DFT results

We ran r²SCAN on a (101)-oriented surface of TaMo3 (P4/nmm) (9.2 Å slab) and found that its mean distance to the nearest neighbour is 2.638 Å, its distance between the film's outermost nuclei is 8.527 Å and its shortest distance between two atoms is 2.500 Å.